compound; symmetry; functional; magnetic moment per atom [μB/atom]
KSbSe2; C2/c; r2SCAN+rVV10; 0.00